{"compound": "trigonal PbZn2S2", "space_group": "#156", "system": "wavelength: 555, thickness: 200", "method": "PBEsol", "ΔR between polarizations at 555 nm [points]": 14}
{"compound": "Li3BaCd2", "space_group": "P6/mmm", "system": "wavelength: 555, thickness: 10", "method": "PBEsol", "ΔR between polarizations at 555 nm [points]": 25}